At the r2SCAN+rVV10 level, the etch step (*Si)2(*SiH)GeH + H2O(g) → (*Si)2GeH(OH) + *SiH2 (H2O breaking the Ge-Si dimer bond) on Si0.5Ge0.5(100)-2×1 capped with one H per dimer atom (reactant-state bonds at one Ge centre: r(Ge–H) = 1.54 Å, r(Ge–Si) = 2.40/2.41/2.44 Å, cell area = 1.22 nm²) (remark: one random arrangement of the alloy) shows a Ge-O separation at the saddle point (bond formed in the reaction) of 2.17 Å, a Si-H separation at the saddle point (bond formed in the reaction) of 2.29 Å, an O-H separation at the saddle point (bond broken in the reaction) of 1.00 Å, a Ge-Si separation at the saddle point (bond broken in the reaction) of 3.23 Å and a lower bound on the barrier's imaginary frequency along the reaction coordinate at the transition state of 181 1/cm.